r2SCAN-D4//ωB97X-D3(BJ) gives gaseous Ti(SiMe3)Cl3 (name: trichloro(trimethylsilyl)titanium) (remark: not checked against measurements) a vertical ionization energy of 8.27 eV, an adiabatic ionisation energy to the rearranged cation of 7.02 eV, a vertical electron affinity EA_v of 1.45 eV, an adiabatic EA of 2.08 eV and a first VDE of the corresponding monoanion of 2.38 eV.